First-principles data

Formula	Space group	Method	Formation energy [eV/atom]
Rb2K3LiO2Te	Pmm2	r2SCAN meta-GGA	-1.28
Cu2AgSiS4	I-42m	r2SCAN+D3(BJ)	-0.53